Calculated properties

SnSrLi₂S₄ [I4̄2m], at 3 GPa
functional: r2SCAN meta-GGA
computed band gap E_g: 3.01 eV
measured: SnSrLi2S4 (tetragonal, I-42m) at ambient pressure: band gap 3.1 eV

AlSb [Cmcm], +1.5% uniaxial strain along [010]
functional: PET-OMat-S (machine-learned potential)
lowest q = 0 optical phonon frequency ν_opt (minus sign if imaginary): 45.57 cm-1